Calculated properties

[SevenNet-0 (machine-learned potential)] Co7Ti (Fm-3m): bulk modulus = 165 GPa
[WC] In3N7Sc4 (I4/mmm), at 12 GPa (remark: doubtful: the gap is so narrow that the bands may be inverted): hole mass (harmonic mean over directions) = 0.462 m_e
[PET-OMat-S (machine-learned potential)] Cd2Na2PSb (R3m): shear modulus (Hill average) = 16.60 GPa, Young's modulus (Hill average) = 43.15 GPa, elastic constant C11 = 54.06 GPa, elastic constant C12 = 28.90 GPa, elastic constant C13 = 22.55 GPa, elastic constant C33 = 67.37 GPa
[DFT-LDA] Ni2PtSi (Pmma) (remark: doubtful: it includes the strain energy of another functional's geometry): formation energy = -0.4 eV/atom
[DFT-LDA] CrF6Sr (R-3m): transverse speed of sound in a polycrystal = 2.913 km/s, elastic Debye temperature = 430.6 K
[GGA-PBEsol] NiAg8 (I4/mmm), +2.25% shear strain between [001] and [100] (remark: doubtful: the k-mesh, or the interpolation on it, may be too coarse): density of states within about 0.2 eV of the Fermi level = 0.334 states/eV per atom
[GGA-PBEsol] FePd6Pt (P4/mmm): magnetic moment = 0.6 μB/atom
[PET-OMat-S (machine-learned potential)] NbGe7C8 (P3m1) (remark: without LO-TO splitting): highest zone-center phonon = 743 cm-1
[GGA-PBEsol] L12 CoPt3, noncollinear tetrahedral spin configuration: mean distance to the nearest neighbour = 2.707 Å
[PET-OMat-S (machine-learned potential)] Cu4Ge4Y3 (Immm), under uniaxial strain of +3% in the [001] direction, other dimensions fixed: energy relative to the unstrained cell = 9.042 meV/atom, uniaxial stress, positive in tension = 5.209 GPa
[DFT-LDA] Ga2SbBi (P-4m2): bulk modulus = 49 GPa
[GGA-PBEsol] HfSe3Sr (I4/mcm): calculated smallest direct gap = 0.919 eV